{"formula": "BaGa", "sg": "R-3m", "xc": "r²SCAN+rVV10", "bare intraband plasma frequency ħω_p [eV]": 1.66, "lowest principal unscreened plasma frequency [eV]": 1.50, "ħω of the lowest plasmon [eV]": 9.29, "localized surface plasmon resonance quality factor −ε1/ε2 at 633 nm": 0.06, "solar-weighted absorptance of an optically thick sample [%]": 53, "daylight transmission at 10 nm thickness [%]": 38}
{"formula": "hexagonal CaAg₂Al₃", "sg": "P6/mmm", "xc": "DFT-r2SCAN", "bare intraband plasma frequency ħω_p [eV]": 5.46, "ħω of the lowest plasmon [eV]": 12.15, "localized surface plasmon resonance quality factor −ε1/ε2 at 633 nm": 0.48, "solar-weighted absorptance of an optically thick sample [%]": 37, "daylight transmission at 10 nm thickness [%]": 24, "hyperbolic window width [eV]": 0.00}
{"formula": "orthorhombic SrIrSi₂", "sg": "Cmcm", "xc": "DFT-r2SCAN", "bare intraband plasma frequency ħω_p [eV]": 4.85, "lowest principal unscreened plasma frequency [eV]": 3.04, "ħω of the lowest plasmon [eV]": 15.77, "localized surface plasmon resonance quality factor −ε1/ε2 at 633 nm": 0.15, "solar-weighted absorptance of an optically thick sample [%]": 43, "daylight transmission at 10 nm thickness [%]": 38}
{"formula": "hexagonal Ti₄C₂PS", "sg": "P6̄m2", "xc": "DFT-r2SCAN", "bare intraband plasma frequency ħω_p [eV]": 3.52, "lowest principal unscreened plasma frequency [eV]": 2.73, "ħω of the lowest plasmon [eV]": 9.79, "solar-weighted absorptance of an optically thick sample [%]": 49, "daylight transmission at 10 nm thickness [%]": 28, "hyperbolic window width [eV]": 0.00}